Simulation summary

PBEsol on HSE06 geometries gives a Si–Sn defect pair (Siᵢ–Sn_Si) in diamond cubic silicon in Fd3̄m (charge +1, spin 1/2, about Cs symmetry, nucleus: Si with 5 Si at 2.34 to 2.45 Å, 2.44 Å from the atom with the most spin) (remark: this charge is never the stable one; the isotropic part lacks core polarization) an isotropic part of the ²⁹Si hyperfine tensor of -36.9 MHz and a ²⁹Si anisotropic HFCC A_aniso (A∥ = A_iso + 2A_aniso) of -2.55 MHz. DFT-HSE06 predicts that Ta in an interstitial position in 4H-silicon carbide in P6₃mc (4H polytype, charge 0, spin 1/2, about C3v symmetry, nucleus: Si with 4 C at 1.86 to 1.88 Å, 4.98 Å from the atom with the most spin, mean of 3 alike) (remark: the isotropic part lacks core polarization) has an isotropic part of the ²⁹Si hyperfine tensor of -9.68 MHz and a ²⁹Si anisotropic HFCC A_aniso (A∥ = A_iso + 2A_aniso) of -0.45 MHz.